First-principles data

At the PET-OMat-S (machine-learned potential) level, HfTi3Sn8 [P422] shows a shear modulus (Hill average) of 28.56 GPa, a Young's modulus (Hill average) of 73.83 GPa, a highest zone-centre vibration of the computed cell of 242.2 cm⁻¹, a Poisson's ratio (Hill average) of 0.292, a longitudinal speed of sound in a polycrystal of 3.599 km/s and a transverse speed of sound in a polycrystal of 1.950 km/s.

At the SevenNet-l3i5 (machine-learned potential) level, Ba₃InO [No. 221] shows a shear modulus (Hill average) of 13.49 GPa, a Young's modulus (Hill average) of 34.78 GPa, an elastic constant C11 of 45.26 GPa, an elastic constant C12 of 18.56 GPa, an elastic constant C44 of 13.58 GPa and a Poisson's ratio (Hill average) of 0.289.

According to PET-MAD-S 1.6 (machine-learned potential), Ba₂Ga₄Se₃STe₄ [No. 6] has a shear modulus (Hill average) of 15.60 GPa, a Young's modulus (Hill average) of 39.21 GPa, a highest zone-centre vibration of the computed cell of 333.6 cm⁻¹, an energy of mixing from BaGa2Se2Te2 and BaGa2S2Te2 in the Cccm structure of 0.274 meV/atom, a Poisson's ratio (Hill average) of 0.257 and a longitudinal speed of sound in a polycrystal of 3.126 km/s.

At the DFT (PBEsol) level, Sr₂Sn₄SbAs₃ [No. 8] shows a shear modulus (Hill average) of 30.15 GPa, a Young's modulus (Hill average) of 73.98 GPa, a highest zone-centre vibration of the computed cell of 178.2 cm⁻¹, an energy of mixing from SrSn2Sb2 and SrSn2As2 in the R-3m structure of 9.476 meV/atom, a Poisson's ratio (Hill average) of 0.227 and a longitudinal speed of sound in a polycrystal of 3.813 km/s.

At the DFT (PBEsol) level, Cu₂Ga₂SO₃ [No. 8] shows a shear modulus (Hill average) of 31.56 GPa, a Young's modulus (Hill average) of 86.22 GPa, a Poisson's ratio (Hill average) of 0.366, a longitudinal speed of sound in a polycrystal of 4.998 km/s, a transverse speed of sound in a polycrystal of 2.296 km/s and an elastic Debye temperature of 336.3 K.

According to MACE-MPA-0 (machine-learned potential), Na₂MgSnBr₆ [No. 146] has a shear modulus (Hill average) of 9.11 GPa, a Young's modulus (Hill average) of 24.03 GPa, an elastic constant C11 of 33.70 GPa, an elastic constant C12 of 15.69 GPa, an elastic constant C13 of 16.63 GPa and an elastic constant C33 of 34.03 GPa.

According to GFN1-xTB (tight binding), GaAl₂BAs₄ [No. 25] has a shear modulus (Hill average) of 36.28 GPa, a Young's modulus (Hill average) of 93.99 GPa, a Poisson's ratio (Hill average) of 0.295, a Vickers hardness (empirical estimate) of 5.479 GPa, a longitudinal speed of sound in a polycrystal of 5.232 km/s and a transverse speed of sound in a polycrystal of 2.820 km/s.

At the MACE-MPA-0 (machine-learned potential) level, Ru₂CuNi [No. 99] shows a shear modulus (Hill average) of 100.2 GPa, a Young's modulus (Hill average) of 258.9 GPa, an elastic constant C11 of 350.7 GPa, an elastic constant C12 of 110.9 GPa, an elastic constant C13 of 171.8 GPa and an elastic constant C33 of 262.9 GPa.

At the PET-OMat-S (machine-learned potential) level, Y4Ir2AgAuC2 [I4/mmm] shows a shear modulus (Hill average) of 55.20 GPa, a Young's modulus (Hill average) of 142.7 GPa, a highest zone-centre vibration of the computed cell of 944.3 cm⁻¹, a Poisson's ratio (Hill average) of 0.293, a longitudinal speed of sound in a polycrystal of 4.546 km/s and a transverse speed of sound in a polycrystal of 2.461 km/s.

According to PET-OMat-S (machine-learned potential), WMoIrRu [No. 47] has a shear modulus (Hill average) of 144.3 GPa, a Young's modulus (Hill average) of 373.9 GPa, a Poisson's ratio (Hill average) of 0.295, a longitudinal speed of sound in a polycrystal of 5.596 km/s, a transverse speed of sound in a polycrystal of 3.016 km/s and an elastic Debye temperature of 406.5 K.

According to DFT (PBEsol), AgCuHgSiSe₄ [No. 82] has a shear modulus (Hill average) of 19.32 GPa, a Young's modulus (Hill average) of 52.62 GPa, an elastic constant C11 of 81.95 GPa, an elastic constant C12 of 56.06 GPa, an elastic constant C13 of 55.68 GPa and an elastic constant C33 of 74.35 GPa.

At the SevenNet-l3i5 (machine-learned potential) level, ordered In₀.₂Ga₀.₈N [No. 119] shows a shear modulus (Hill average) of 79.03 GPa, a Young's modulus (Hill average) of 204.1 GPa, an elastic constant C11 of 298.0 GPa, an elastic constant C12 of 57.89 GPa, an elastic constant C13 of 132.9 GPa and an elastic constant C33 of 224.1 GPa.

At the DFT (PBEsol) level, ordered In₀.₆Ga₀.₄N [No. 44] shows a shear modulus (Hill average) of 68.98 GPa, a Young's modulus (Hill average) of 179.9 GPa, a Poisson's ratio (Hill average) of 0.304, a Vickers hardness (empirical estimate) of 10.42 GPa, a longitudinal speed of sound in a polycrystal of 6.047 km/s and a transverse speed of sound in a polycrystal of 3.207 km/s.

At the AM05 level, Mg₂GeO₄ [No. 121] shows a shear modulus (Hill average) of 26.48 GPa, a Young's modulus (Hill average) of 70.71 GPa, an elastic constant C11 of 111.6 GPa, an elastic constant C12 of 65.74 GPa and an elastic constant C13 of 62.20 GPa. As measured, Mg2GeO4 (spinel, Fd-3m) has a shear modulus of 110 GPa (single crystal, 298 K).

According to PET-OMAD-S (machine-learned potential), half-Heusler ScPtSb has a shear modulus (Hill average) of 53.17 GPa, a Young's modulus (Hill average) of 137.4 GPa, an elastic constant C11 of 166.4 GPa, an elastic constant C12 of 82.30 GPa, an elastic constant C44 of 62.19 GPa and a Poisson's ratio (Hill average) of 0.292.

According to PET-MAD-S 1.6 (machine-learned potential), Nb₂Mo₂CN₃ [No. 156] has a shear modulus (Hill average) of 182.8 GPa, a Young's modulus (Hill average) of 444.9 GPa, an elastic constant C11 of 468.7 GPa, an elastic constant C12 of 157.2 GPa, an elastic constant C13 of 135.1 GPa and an elastic constant C33 of 571.0 GPa.

At the DFT (PBEsol) level, ordered Ba₀.₅Ca₀.₅As [No. 187] shows a shear modulus (Hill average) of 24.58 GPa, a Young's modulus (Hill average) of 61.98 GPa, an elastic constant C11 of 74.63 GPa, an elastic constant C12 of 33.98 GPa, an elastic constant C13 of 24.51 GPa and an elastic constant C33 of 73.84 GPa.

According to DFT (PBEsol), NaPt₂Te₃ [No. 166] has a shear modulus (Hill average) of 8.49 GPa, a Young's modulus (Hill average) of 23.22 GPa, an elastic constant C11 of 76.59 GPa, an elastic constant C12 of 25.70 GPa, an elastic constant C13 of 17.67 GPa and an elastic constant C33 of 26.31 GPa.

According to optB88-vdW, Rb₄HIBr₂ [No. 10] has a shear modulus (Hill average) of 6.71 GPa, a Young's modulus (Hill average) of 17.26 GPa, a Poisson's ratio (Hill average) of 0.286, a longitudinal speed of sound in a polycrystal of 2.643 km/s and a transverse speed of sound in a polycrystal of 1.447 km/s.

According to PET-OMat-S (machine-learned potential), Al₆N₅As [No. 157] has a shear modulus (Hill average) of 91.33 GPa, a Young's modulus (Hill average) of 228.9 GPa, an elastic constant C11 of 278.5 GPa, an elastic constant C12 of 110.2 GPa, an elastic constant C13 of 77.26 GPa and an elastic constant C33 of 306.3 GPa.

At the PET-OMat-S (machine-learned potential) level, CaYPt₄In₂ [No. 187] shows a shear modulus (Hill average) of 32.75 GPa, a Young's modulus (Hill average) of 88.09 GPa, an elastic constant C11 of 157.2 GPa, an elastic constant C12 of 98.14 GPa, an elastic constant C13 of 59.04 GPa and an elastic constant C33 of 124.2 GPa.

At the PET-OMAD-S (machine-learned potential) level, CdMgZnS₃ [No. 9] shows a shear modulus (Hill average) of 21.14 GPa, a Young's modulus (Hill average) of 57.06 GPa, a highest zone-centre vibration of the computed cell of 345.5 cm⁻¹, an energy of mixing from CdZn2S3 and CdMg2S3 in the Cc structure of 2.998 meV/atom, a Poisson's ratio (Hill average) of 0.349 and a longitudinal speed of sound in a polycrystal of 4.937 km/s.

According to PET-OMat-S (machine-learned potential), TaWMo2 [Cmmm] has a shear modulus (Hill average) of 99.26 GPa, a Young's modulus (Hill average) of 262.6 GPa, a Poisson's ratio (Hill average) of 0.323, a longitudinal speed of sound in a polycrystal of 5.196 km/s, a transverse speed of sound in a polycrystal of 2.656 km/s and an elastic Debye temperature of 348.5 K.

At the PET-MAD-S 1.6 (machine-learned potential) level, LaAlCl6 [Fm-3m] shows a shear modulus (Hill average) of 14.31 GPa, a Young's modulus (Hill average) of 38.64 GPa, an elastic constant C11 of 95.84 GPa, an elastic constant C12 of 16.51 GPa, an elastic constant C44 of 6.04 GPa and a Poisson's ratio (Hill average) of 0.350.

At the MACE-MPA-0 (machine-learned potential) level, Al2AuCu9 [P-3m1] shows a shear modulus (Hill average) of 42.34 GPa, a Young's modulus (Hill average) of 114.6 GPa, a highest zone-centre vibration of the computed cell of 278.5 cm⁻¹, an energy of mixing from AuCu3 and AlCu3 in the Pm-3m structure of 14.01 meV/atom, a Poisson's ratio (Hill average) of 0.353 and a longitudinal speed of sound in a polycrystal of 4.602 km/s.

According to PET-OMAD-S+D3(BJ) (machine-learned potential), CaZnSi₂N₄ [No. 82] has a shear modulus (Hill average) of 68.90 GPa, a Young's modulus (Hill average) of 181.0 GPa, an elastic constant C11 of 319.8 GPa, an elastic constant C12 of 109.9 GPa, an elastic constant C13 of 145.9 GPa and an elastic constant C33 of 146.4 GPa.

According to SevenNet-l3i5 (machine-learned potential), Zr₂Mo₃Ir [No. 166] has a shear modulus (Hill average) of 35.62 GPa, a Young's modulus (Hill average) of 101.4 GPa, an elastic constant C11 of 270.4 GPa, an elastic constant C12 of 206.3 GPa, an elastic constant C13 of 191.0 GPa and an elastic constant C33 of 281.1 GPa.

At the DFT (PBEsol) level, Ba₂SeF₂ [No. 139] shows a shear modulus (Hill average) of 20.37 GPa, a Young's modulus (Hill average) of 53.40 GPa, an elastic constant C11 of 92.40 GPa, an elastic constant C12 of 20.23 GPa and an elastic constant C13 of 28.90 GPa.

At the MACE-MPA-0 (machine-learned potential) level, Y₃IrZn₂ [No. 123] shows a shear modulus (Hill average) of 35.81 GPa, a Young's modulus (Hill average) of 92.61 GPa, an elastic constant C11 of 120.5 GPa, an elastic constant C12 of 66.65 GPa, an elastic constant C13 of 55.06 GPa and an elastic constant C33 of 89.17 GPa.

According to EAM (force field), Ti2WNi [P4/mmm] (remark: doubtful: it relaxed to a cell whose proportions differ from the given one's by over 8%) has a shear modulus (Hill average) of 64.84 GPa, a Young's modulus (Hill average) of 171.7 GPa, an elastic constant C11 of 227.1 GPa, an elastic constant C12 of 131.7 GPa, an elastic constant C13 of 140.4 GPa and an elastic constant C33 of 188.9 GPa.

According to PET-OMat-S (machine-learned potential), TaMoPtNi [Pmmm] has a shear modulus (Hill average) of 94.62 GPa, a Young's modulus (Hill average) of 249.6 GPa, a Poisson's ratio (Hill average) of 0.319, a longitudinal speed of sound in a polycrystal of 4.902 km/s, a transverse speed of sound in a polycrystal of 2.528 km/s and an elastic Debye temperature of 342.6 K.

At the SevenNet-l3i5 (machine-learned potential) level, Ti₆ZrMoC₄ [No. 160] shows a shear modulus (Hill average) of 59.06 GPa, a Young's modulus (Hill average) of 153.9 GPa, an elastic constant C11 of 208.1 GPa, an elastic constant C12 of 97.10 GPa, an elastic constant C13 of 82.13 GPa and an elastic constant C33 of 231.7 GPa.